formula; system; method; remark; result
hydroxylated α-cristobalite SiO2(101) (4.9 OH/nm², single silanols); etch step (*NH)Si(CH3)3 + HF(g) → *NH2 + SiF(CH3)3(g) (HF breaking the last Si-N back bond), periodic slab with a lateral area of 1.63 nm²; r²SCAN+rVV10; the saddle covers only a later part of the step; calculated thin-slab bandgap (transition state, surface states included) 5.18 eV
amorphous Si3N4 terminated with 4.3 F atoms and 4.3 NH groups per nm²; "etch step (*N)2SiF2 + F2(g) → (*N)SiF3 + *NF (F2 breaking the Si-N back bond; once the site has reacted with 1 HF), site: Si, initial bonds: F 1.58 Å, F 1.58 Å, N 1.72 Å, N 1.74 Å, bond broken: 1.74 Å, cell area: 1.16 nm²"; HSE06-D3(BJ)//r²SCAN+rVV10; "one patch of a glass that a learned potential made; one site of one small amorphous model; the surface is metastable, as it has a lower form"; "calculated initial thin-slab band gap including surface states 5.05 eV; pre-reaction highest occupied energy level of the slab with respect to vacuum -6.97 eV; lowest unoccupied level of the slab relative to the vacuum level before reaction -1.92 eV"
Br-Si(100) surface (2×1, 1 Br on each dimer atom); etch step (*Si)2(*SiBr)SiBr + H2O(g) → (*Si)2(*SiBr)Si(OH) + HBr(g) (H2O replacing Br), periodic slab with a lateral area of 1.18 nm²; r²SCAN+rVV10; "its k-points omit Γ, so the gap may be too wide; the saddle covers only a later part of the step; the saddle may be that of another motion"; calculated thin-slab bandgap (transition state, surface states included) 1.50 eV
clean InP(110); reaction As4(g) → As4* (adsorption of a growth species), 1.47 nm² cell; r²SCAN+rVV10; its k-points omit Γ, so the gap may be too wide; "calculated band gap of the slab model including surface states, pre-adsorption 1.96 eV; calculated gap of the thin slab including surface states, with the molecule adsorbed 1.89 eV"